{"formula": "Pt4Au2Se3S3", "sg": "P3m1", "xc": "MACE-MPA-0 (machine-learned potential)", "lowest optical phonon frequency at Γ (imaginary shown as negative) [cm^-1]": 61.44}
{"formula": "Sc3TaCo4", "sg": "P4/mmm", "xc": "MACE-MPA-0 (machine-learned potential)", "lowest optical phonon frequency at Γ (imaginary shown as negative) [cm^-1]": 59.16}